crystal; symmetry; case; method; volume [Å³/atom]
Fe2 La1 O6 Sr1; P4/mmm; non-spin-polarized; GGA-PBEsol; 10.7
Bi2 S3 Sc2; R-3m; -; rev-vdW-DF2; 26.0